Computed values

According to r2SCAN-D4/SMD//B3LYP-D4, the aqueous cleavage of the Si-N bond of SiF3-NHSiH3 (a cluster model of silicon nitride) by water (6 further explicit waters, in pure water, associative path) (remark: this method missed its lab check; no saddle was found, so a constrained structure stands in for it) has a Gibbs energy ΔG of the Si–N bond-breaking transition state TS3 at 25 °C referenced to infinitely separated reactants of -15.2 kJ mol⁻¹.
According to PBE0-D3(BJ)/SMD//B3LYP-D4, Si–N bond scission by N(CH₃)₄⁺/OH⁻ in water for the Si(NHSiH₃)₂(NH₂)-NHSiH₃ cluster model of silicon nitride (microsolvated by 3 additional H2O, c(preassociated etchant) = 1 mol/L, associative path) (remark: this method missed its lab check; in ωB97M-V/SMD it lies below a neighboring minimum, so is no barrier from that side) has a Gibbs energy ΔG of the Si–N bond-breaking transition state TS3 at 25 °C referenced to infinitely separated reactants of 42.9 kJ mol⁻¹.